First-principles data

Within optB88-vdW//r2SCAN+rVV10, the reaction OH* + aniline → NHPh* + H2O on a-Al2O3 with an OH site density of 7.2 sites/nm² (slab cell with a surface area of 1.11 nm²) (remark: not checked against measurements; one patch of a glass that a learned potential made; the slab has a lower form) is found to have a reaction energy (from the separated reactants to the adsorbed products) of -0.40 eV, a reaction energy (from the separated reactants to the separated products) of 0.21 eV and a desorption energy of the gaseous product of 0.60 eV. the CH2CHCHCH* + O* → CHCHCHCH* + OH* step on the (0001) surface of Ru was studied in r2SCAN+rVV10//rev-vdW-DF2 (remark: the same calculation in rev-vdW-DF2 missed its lab check), where its activation barrier from the separately adsorbed reactants equals 1.66 eV. a Pbcn Hf0.5Zr0.5O2 (100) slab in vacuum (5 cation layers) (Miller indices referred to a 4.9 × 5.7 × 5.2 Å cell, alternating Hf and Zr planes, clean surface) was studied in r2SCAN+rVV10 (remark: the same calculation in HSE06 missed its lab check; the k-mesh can miss a band edge), where its ionisation energy (from the bulk band edge, mean of both faces) equals 7.94 eV. Within r2SCAN+rVV10 + harmonic transition-state theory on rescaled r2SCAN geometries and vibrations, B interstitial migration in OsAl in Pm-3m (in 1 bar B2H6 + 1 bar H2, dilute limit assumed, compound phases excluded) (remark: not checked against measurements) is found to have a log10 of the permeability in atoms/(m s) (100 °C) of -8.2. Within ωB97M-V//ωB97X-D3(BJ), the gas-phase reaction SiF3(OSiH3)⁻ → SiF3⁻ + SiH3O (remark: not checked against measurements; the ion is at best metastable) is found to have a dissociation energy at 0 K of 3.11 eV. Within HSE06 ΔSCF, a Si atom (bonded to 3 O at 1.64 to 1.72 Å and 1 Al at 2.40 Å; 3.1 Å from the defect's centre; 0.4 Å into the amorphous Al2O3 from the interface) at an O vacancy with added F (charge -1; 1.1 Å into the amorphous Al2O3 from the interface) in a stack of bilayer of a-Al2O3 on top of a-SiO2 (remark: atoms' shifts narrowly missed their lab check; one small model of the interface; atoms move off their sites; the frozen core made Si's shifts 12% too large in test molecules; includes this model's interface dipole) is found to have a core-level Si 2p binding-energy shift (relative to the mean line inside the amorphous SiO2 without the defect) of -2.67 eV. a polar Pca2_1 Hf0.5Zr0.5O2(111) slab between the Mo faces of two MoN(0001) electrodes shorted together (monodomain ordered-alloy ferroelectric 6 cation layers thick, NiAs-type MoN constrained to its in-plane lattice, abrupt interfaces, polarization with respect to Fm-3m fluorite) was studied in TASK on r2SCAN+rVV10 geometries (remark: the same calculation in HSE06 missed its lab check; the electrode is strained by up to 5.4%), where its electron barrier (interface that the polarization points away from) equals 1.74 eV, its electron barrier (interface that the polarization points toward) equals 1.43 eV, its hole barrier (interface that the polarization points away from) equals 3.58 eV and its hole barrier (interface that the polarization points toward) equals 3.88 eV. ligand dissociation on Al/Ni-terminated NiAl(110) (*Ni(cyclo[CCHCHCHCH])(NO) → *Ni(NO) + *cyclo[CCHCHCHCH]) was studied in harmonic transition-state theory on RPBE//rev-vdW-DF2 (remark: the barrier may be too low, as DFT didn't follow the whole path; DFT didn't follow the whole path), where its log10 of the forward rate constant in s⁻¹ (200 °C) equals -3.3, its log10 of the forward rate constant in s⁻¹ (300 °C) equals -0.4, its log10 of the forward rate constant in s⁻¹ (400 °C) equals 1.6 and its log10 of the backward rate constant in s⁻¹ (300 °C, per site at unit coverages) equals 1.4. Interstitial Ti in diamond cubic Si in Fd-3m (charge +2, spin 1, about C3v symmetry, nucleus: Si with 4 Si at 2.35 to 2.42 Å and 1 Ti at 2.81 Å, 2.81 Å from the atom with the most spin, mean of 3 alike) was studied in r2SCAN on HSE06 geometries (remark: the isotropic part lacks core polarization), where its isotropic ²⁹Si hyperfine coupling a equals -5.83 MHz and its axial ²⁹Si hyperfine coupling b (A∥ = a + 2b) equals -5.57 MHz. gaseous C(OH)2⁺ (doublet, cation of: dihydroxocarbon) was studied in ωB97X-D3(BJ), where its zero-point energy equals 0.899 eV, its lowest harmonic wavenumber equals 505 cm-1 and its highest harmonic wavenumber equals 3668 cm-1. Within HSE06 on r2SCAN geometries, an O atom (bonded to 2 Ga and 1 Zn at 1.84 to 1.95 Å) in a-In–Ga–Zn–O with cation ratio In:Ga:Zn = 1:1:2 (sample 5, generated by quenching, no defect introduced) (remark: such values missed their lab check; a learned potential made the glass) is found to have a quadrupole coupling C_Q of ¹⁷O of 5.38 MHz. Within PBEsol on HSE06 geometries, antisite N on the Si sublattice in β-Si3N4 (charge -2, spin 1/2, about C1 symmetry, nucleus: N with 2 Si at 1.61 to 1.62 Å, 2.58 Å from the atom with the most spin) is found to have an isotropic ¹⁴N hyperfine coupling a of 6.27 MHz, an axial ¹⁴N hyperfine coupling b (A∥ = a + 2b) of 1.85 MHz, a quadrupole coupling eQVzz/h of ¹⁴N of 0.81 MHz and a net spin on the atom (in its Voronoi cell) of 0.036 electrons. Within transition-state theory on r2SCAN+rVV10, bis(ethylcyclopentadienyl)ruthenium adsorbed on a full inhibitor layer of aniline (bound by aniline + OH* → C6H6N* + H2O; 3.6 per nm²), less one molecule per cell, on wurtzite CoO(0001) with 5.7 bridging OH per nm² (a model of cobalt's native oxide) (1.40 nm² cell) (remark: not checked against measurements; the reference layer relaxed to a lower form; with estimated vibrations) is found to have a Arrhenius activation energy of molecular desorption (250 °C) of 0.98 eV, a log10 of the prefactor of molecular desorption in s⁻¹ (250 °C) of 18.2, a log10 of the rate constant of molecular desorption in s⁻¹ (150 °C) of 6.6, a log10 of the rate constant of molecular desorption in s⁻¹ (250 °C) of 8.8 and a log10 of the rate constant of molecular desorption in s⁻¹ (350 °C) of 10.3. The reaction Si-N + HCl → Si-Cl + H-N of one molecule with one Si-N bond in hydrogenated amorphous silicon carbonitride (a-SiCN:H, 39 at.% H, Si36N22C28H54 cell) (attack at Si bearing 3 N and 1 C, one 1.77 Å bond chosen as representative, leaving N attached to 3 Si with its other bonds 118° and 122° from it) was studied in r2SCAN on r2SCAN+rVV10 geometries (remark: barely checked against measurements; the glass is a bond-switching model; probably about 0.2 eV too low, to judge by coupled cluster on molecules; the highest of 2 saddles), where its transition-state energy (relative to the free gas and the empty glass) equals 0.58 eV. Within DFT (r2SCAN), a Ga atom (bonded to 4 O; 3.38 Å from the defect) at interstitial H (charge -1; as a hydroxyl; nearest metals Ga at 2.4 Å, Zn at 2.5 Å, Zn at 2.6 Å, In at 2.7 Å and In at 2.8 Å) in a-InGaZnO4 obtained at a quenching rate of 3 K ps⁻¹ (remark: not checked against measurements; a learned potential made the glass; metals trap two of the electrons, and in HSE06 such forms are almost never as stable as charge +1; includes a lasting rearrangement of the glass; without the cell's charged background, about 0.2 eV higher per unit of positive charge; with the core hole its sign may differ) is found to have an initial-state Ga 1s binding-energy shift (relative to its element's mean in the defect-free film) of 0.27 eV and an initial-state Ga 1s binding-energy shift (relative to the same atom without the defect) of 0.27 eV. Within PBE0-D3(BJ)/SMD//B3LYP-D4 with 12 explicit outer waters, the complexation equilibrium [FeCl(H2O)5]²⁺ + Cl⁻ ⇌ [FeCl2(H2O)4]⁺ + H2O in water (remark: the same calculation in ωB97M-V/SMD missed its lab check; the method's mean absolute error on like measurements is 2.2 log units) is found to have a log10 of the binding constant at 25 °C of -2.3. Within r2SCAN+rVV10, an S atom (bonded to H and C, and to Ti of the surface) of intact adsorbed HexSH on pristine TiN(100) (surface coverage 0.86 nm⁻²) is found to have a bond length S-H of 1.35 Å, a bond length S-C of 1.83 Å, a bond length S-Ti (to the surface) of 2.69 Å and a height above the adsorbate-free surface's top heavy atom of 2.6 Å. Within optB86b-vdW, 7L-WSe2 in the AbA/BcB/CaC/AbA/BcB/CaC/AbA stacking configuration (bottom-up stacking notation, uppercase anions) (remark: not checked against measurements) is found to have a valence band maximum relative to the vacuum above of -5.128 eV and a conduction band minimum relative to the vacuum above of -4.183 eV. Within a mean-field microkinetic model on r2SCAN+rVV10//rev-vdW-DF2 (worse than guessing on published processes), thermal ALD of Rh on Rh(111) from [RhCl(CO)2]2, then O2 (doses: 10 Pa for 2 s then 100 Pa for 10 s, with 5 s purges) (remark: this model missed its lab check; the model has no sink for the precursor's carbon, so any that stays limits growth; the slab's lower magnetic state isn't used; near this end, growth may be false, as it's under a layer whose volatility is assumed) is found to have a lowest temperature of the ALD window (scanned from 50 to 400 °C) of 275 °C. H interstitial in amorphous In-Ga-Zn-O (In:Ga:Zn = 1:1:4) (structure 4, 156 atoms per cell, EF = EC, μ = ½E(H2)) was studied in DFT (r2SCAN) (remark: a learned potential made the glass; not checked against measurements), where its formation energy at the most stable site (charge +1) equals -0.97 eV and its formation energy at the most stable site (charge -1, counting only the hydride at -1) equals 0.35 eV. a tetragonal PbTiO3(001) thin film (space group P4mm) with platinum (001) top and bottom electrodes shorted together (17 cation planes thick, ending in TiO2, fcc Pt strained to fit the film, abrupt single-domain model, with Nb in place of all the outermost cations at its top interface, polarized toward the top interface) was studied in r2SCAN+rVV10 (remark: the same calculation in HSE06 missed its lab check), where its electron barrier (interface that the polarization points away from) equals 0.91 eV, its electron barrier (interface that the polarization points toward) equals 0.77 eV, its hole barrier (interface that the polarization points away from) equals 1.13 eV and its hole barrier (interface that the polarization points toward) equals 1.27 eV. Within PBEsol on HSE06 geometries, a F dopant on an O site neighboring a Ge vacancy in rutile GeO2 (Q = -2, S = 1/2, point group ~Cs) is found to have a net spin on all the F atoms of 0.00 electrons, a net spin on all the Ge atoms of -0.02 electrons and a net spin on all the O atoms of 1.02 electrons. The Ge–vacancy pair in hcp Co in P63/mmc (in the lowest-energy configuration along its migration path) was studied in DFT (PBEsol) (remark: a rival form or path lies close; the same calculation in RPBE missed its lab check), where its lowest principal value of the elastic dipole (positive if it expands the crystal) equals -3.3 eV, its middle principal value of the elastic dipole (positive if it expands the crystal) equals -2.7 eV and its highest principal value of the elastic dipole (positive if it expands the crystal) equals -1.7 eV. Within DFT (PBEsol), the Σ37 (43-70) twin boundary in WC-type TaN (remark: not checked against measurements) is found to have a grain boundary energy of 2.179 J/m². Within r2SCAN+rVV10, perovskite SrTiO3 with 4 Sr replaced by Ba in a supercell of 8 formula units (one quasi-random cell, (001) film clamped to the lattice of LaNiO3, space group P42mc) (remark: not checked against measurements; functionals give different forms of the perovskite cell; for one orientation of the dopants) is found to have an effective coordination number of Ba of 11.6, a largest displacement of Ba from its ideal site of 0.19 Å, a mean bond length of Ti of 1.896 Å, a shortest bond of Ti of 1.810 Å, an effective coordination number of Ti of 5 and a largest displacement of Ti from its ideal site of 0.28 Å. Within harmonic transition-state theory on rev-vdW-DF2, the reaction Al(CH3)Br* → Al(CH3)* + Br* on Mo(110) (remark: this method missed its lab check on barriers) is found to have a log10 of the backward rate constant in s⁻¹ (300 °C, per site at unit coverages) of 9.5. Within HSE06 ΔSCF, an O atom (bonded to 3 Al at 1.77 to 1.91 Å; 2.4 Å from the defect's centre; 2.8 Å into the amorphous Al2O3 from the interface at the Ga face (0001) of GaN) at an O vacancy (charge 0; 0.8 Å into the amorphous Al2O3 from the interface at the Ga face (0001) of GaN) in a stack of Al2O3 layer on the (0001) surface of GaN (remark: atoms' shifts narrowly missed their lab check; one small model of the interface; the glass has partly ordered) is found to have a core-level O 1s binding-energy shift (relative to the mean line inside the amorphous Al2O3 without the defect) of -0.72 eV. Within r2SCAN + Boltzmann transport, hcp Ru(10-10) under a thin melt-quenched SiO2 layer (layer of 39 atoms per nm², mean of 2 samples, cut with its top layer 0.78 Å above the next, 92 Å² surface cell) (remark: this method missed its lab check; a learned potential made the layer) is found to have a diffuseness 1 - p of electron scattering (share of drift momentum lost, 0 if specular) of 0.810, an added resistivity times thickness per surface of a thick film (averaged over current directions) of 5.48 μΩ cm nm, an added resistivity times thickness per surface of a thick film (current along [1-210]) of 7.16 μΩ cm nm and an added resistivity times thickness per surface of a thick film (current along [0001]) of 3.79 μΩ cm nm. Within B2GP-PLYP-D3(BJ)//ωB97X-D3(BJ), the formation of the ReO2⁺/O⁻ ion pair in electron collisions with free ReO3 molecules (remark: not checked against measurements; a ground state's spin is unsure) is found to have a thermochemical threshold energy at 0 K of 14.32 eV. Within rev-vdW-DF2, the reaction SiCl2I* → SiCl2* + I* on Mo/Si-terminated tetragonal MoSi2(110) (remark: not checked against measurements) is found to have a reaction energy (each species adsorbed separately) of 0.14 eV. the Ar + Tl system (two neutral atoms in free space) (lowest state found, referenced to the free atoms) was studied in scalar-relativistic ωB97M-V (remark: not checked against measurements), where its interaction energy (0.7 Å apart) equals 695.3 eV, its interaction energy (0.8 Å apart) equals 421.8 eV and its interaction energy (0.9 Å apart) equals 265.2 eV. the Si–O bond-breaking reaction of SiH(SiH3)2-OH (a cluster representing silicon) with H3PO4 in water (3 additional explicit water molecules, 1 M etchant, direct pathway without adduct formation) was studied in PBE0-D3(BJ)/SMD//B3LYP-D4 (remark: this method missed its lab check), where its Gibbs energy of the reactant complex relative to the separated reactants (25 °C) equals 22.4 kJ/mol, its Gibbs energy of the transition state relative to the separated reactants (Si-O forms, Si-O breaks and 3 H transfers, 25 °C) equals 56.5 kJ/mol and its Gibbs energy of the product complex relative to the separated reactants (25 °C) equals 6.9 kJ/mol.